First-principles data

formula, symmetry, method, elastic constant C44 [GPa], Poisson's ratio (Voigt–Reuss–Hill average), polycrystalline longitudinal elastic wave velocity v_l [km s⁻¹], polycrystalline transverse sound velocity [km s⁻¹], Θ_D (elastic) [K]
PdMoV₂, P4/nmm, MACE-MPA-0 (machine-learned potential), 47.98, 0.370, 5.858, 2.664, 366.0
Zn₃Hg₄CdS₈, R3m, PET-OMat-S (machine-learned potential), 19.10, 0.333, 3.755, 1.880, 217.0